## CdHgS₄Zn₂ (P3m1, trigonal), -3% biaxial strain in the (0001) plane
HSE06 hybrid DFT results
calculated smallest direct gap: 1.582 eV

## arsenic pentafluoride (I4/m, tetragonal), -0.8% biaxial strain in the (001) plane
PBE0@PBE results
calculated smallest direct gap: 6.936 eV

## O₆Sr₂TiZr (I4/m, tetragonal), at 8 GPa
PW91 results
calculated smallest direct gap: 2.786 eV

## tin carbide (P6₃mc, hexagonal)
HSE06@PBE results
calculated smallest direct gap: 1.601 eV